| Formula | Symmetry | Method | Remark | ΔH$_{mix}$ relative to Li$_{2}$PbSnS$_{2}$Se$_{2}$ (P2) and Li$_{2}$PbGeS$_{2}$Se$_{2}$ (P2) [meV atom⁻¹] |
|---|---|---|---|---|
| SnPb$_{2}$Li$_{4}$GeS$_{4}$Se$_{4}$ | P2, monoclinic | PET-OMat-S (machine-learned potential) | doubtful: the cell and its end members may not have kept one structure | 2.955 |